Calculated properties

* monoclinic MgZn2STeSe (space group C2, #5): DFT-PBEsol lowest optical phonon frequency at Γ (imaginary shown as negative) 54.25 cm⁻¹, one-third of the trace of the high-frequency dielectric tensor 6.667, directionally averaged long-wavelength refractive index 2.582
* cubic LiAgSe (space group F-43m, #216): RPA@r2SCAN enthalpy of formation -0.75 eV atom⁻¹